| compound | case | theory | Bader charge of Ga (ground state) [e] | change in the Bader charge of Ga (from the perfect crystal) [e] |
|---|---|---|---|---|
| monoclinic Ga₂O₃ | V_O-Be_Ga pair, charge +1, on the O site with 3 Ga at 1.84 to 1.94 Å and the Ga site with 4 O at 1.84 to 1.87 Å, atom: Ga with 5 O at 1.89 to 2.02 Å, 2.2 Å from the defect | r2SCAN | 1.94 | -0.06 |